Calculated properties

Mo$_{3}$S$_{4}$Te$_{2}$ [No. 164]; TPSS; average DOS within approximately ±0.2 eV of the Fermi level: 0.325 states/eV per atom
CaSr$_{3}$Pd [No. 107]; GGA-PBEsol; average DOS within approximately ±0.2 eV of the Fermi level: 0.734 states/eV per atom; VRH shear modulus G: 11.48 GPa; Young's modulus (Voigt–Reuss–Hill average): 28.37 GPa; second-order elastic constant C$_{11}$: 42.82 GPa; second-order elastic constant C$_{12}$: 10.32 GPa; second-order elastic constant C$_{13}$: 8.89 GPa